When the recoil ejection of O from the surface of O-modified W(110) (14.2 O nm⁻² added to the bare surface) (single trajectory, topmost O bonded to 3 W atoms of the slab and given 7.217 eV of kinetic energy along the outward normal, 0.85 nm² supercell, T = 0 K) is calculated with r²SCAN molecular dynamics, the magnetic moment from the spin density inside the O's atomic spheres at a simulation time of 6.04 fs is 0.00 μB, the magnetic moment from the spin density inside the O's atomic spheres at a simulation time of 13.99 fs is 0.00 μB, the magnetic moment from the spin density inside the O's atomic spheres at a simulation time of 26.02 fs is 1.22 μB, the magnetic moment from the spin density inside the O's atomic spheres at a simulation time of 43.04 fs is 1.42 μB and the magnetic moment from the spin density inside the O's atomic spheres at a simulation time of 64.04 fs is 1.54 μB.

We ran r²SCAN molecular dynamics on the recoil ejection of O from the surface of bare bixbyite In2O3(111) (kick along the outward normal to the O atom, which has 4 O-In bonds to the surface and lies 1.36 Å below the highest atom, 1.78 nm² cell at 0 K, one trajectory after a recoil of 7.58 eV) and found that its magnetic moment from the spin density inside the O's atomic spheres at a simulation time of 64.09 fs is 1.38 μB and its magnetic moment from the spin density inside the O's atomic spheres at a simulation time of 81.71 fs is 1.46 μB.